DFT results

monoclinic GaAl4NPAs3 in Cm / DFT-PBEsol / electron effective mass m* 0.12 m0
CaMgSi2P4 in I-4 / DFT (r2SCAN) / electron effective mass m* 0.40 m0
trigonal ZnCsSbCl6 in P312 / v2-sregTM / electron effective mass m* 1.28 m0
hexagonal InYS2 in P6_3/mmc / DFT-PBEsol / electron effective mass m* 0.40 m0
BaSrPH in P63mc / DFT (r2SCAN) / electron effective mass m* 1.45 m0
NaLiO2 in P-6m2 / TPSS / electron effective mass m* 0.55 m0
rhombohedral GaAlSSe2 in R3m / r2SCAN+D3(BJ) / electron effective mass m* 0.36 m0
tetragonal MgBaSF2 in P4mm / DFT (r2SCAN) / electron effective mass m* 0.51 m0
monoclinic Tl2Li2STe3 in C2 / hybrid DFT (HSE06) / electron effective mass m* 0.20 m0
orthorhombic Ga3In3As2P4 in Pmm2 / EV93 / electron effective mass m* 0.09 m0
tetragonal Ca4Cl3FAt4 in I-42m / r2SCAN+D3(BJ)-ATM / electron effective mass m* 0.27 m0
orthorhombic TaAl2AsO8 in Cmmm / hybrid DFT (HSE06) / electron effective mass m* 0.65 m0
monoclinic TiMg2GeO6 in C2/m / LDA+U (remark: doubtful) / electron effective mass m* 1.22 m0
tetragonal GaAl4NAs4 in I-4 / DFT-PBEsol (remark: doubtful) / electron effective mass m* 0.30 m0
orthorhombic ordered Cs0.2K0.8Cl in Immm / DFT-PBEsol / electron effective mass m* 0.43 m0
orthorhombic SnTiAl4O10 in Amm2 / DFT-PBEsol / electron effective mass m* 4.30 m0
monoclinic WAlN3 in P2_1/m / DFT-PBEsol / electron effective mass m* 0.64 m0
tetragonal ScGaLi2O4 in I-4 / HSEsol / electron effective mass m* 0.52 m0
half-Heusler IrTiAs / DFT (LDA) / electron effective mass m* 0.57 m0
tetragonal AuAsO4 in I-4 / optB88-vdW / electron effective mass m* 2.25 m0
triclinic Ga3In3SeS2Te3 in P1 / DFT (LDA) (remark: doubtful: it relaxed to a cell whose proportions differ from the given one's by over 8%) / electron effective mass m* 0.17 m0
monoclinic AuSrSi2P3 in P2_1/m / HISS / electron effective mass m* 0.52 m0
tetragonal TlKH2Cl4 in I422 / vdW-DF2 / electron effective mass m* 0.60 m0
monoclinic HfIn2Br6 in C2/m / DFT (r2SCAN) (remark: doubtful) / electron effective mass m* 1.44 m0
SrGaSb in P3m1 / BEEF-vdW / electron effective mass m* 0.32 m0
cubic RhNbSi in F-43m / DFT (r2SCAN) / electron effective mass m* 0.20 m0
monoclinic Mg2Zn4Se4TeS in Cm / rMS-RPBEl / electron effective mass m* 0.16 m0
cubic ZnRbCsTe in F-43m / WC / electron effective mass m* 0.30 m0
rhombohedral YCsSeTe in R3m / DFT-PBEsol / electron effective mass m* 0.44 m0
K2NaVO8 in I-42m / DFT-PBEsol / electron effective mass m* 3.82 m0
monoclinic HgMg2N2 in C2/m / DFT (r2SCAN) / electron effective mass m* 0.30 m0
orthorhombic NbInTlRbTe4 in I222 / DFT (r2SCAN) / electron effective mass m* 0.90 m0